Simulation summary

anatase TiO₂, (Y_{Ti} + Y_{Ti}) complex, charge -1, spin 1/2, about C1 symmetry, nucleus: Ti with 6 O at 1.84 to 2.05 Å, 2.05 Å from the atom with the most spin by PBEsol on HSE06 geometries → ⁴⁷Ti Fermi contact term a_iso 2.98 MHz, dipolar hyperfine constant T for ⁴⁷Ti (A∥ = a_iso + 2T) -0.12 MHz, ⁴⁷Ti quadrupolar coupling constant 23.8 MHz, net unpaired spin inside the atomic Voronoi polyhedron -0.026 electrons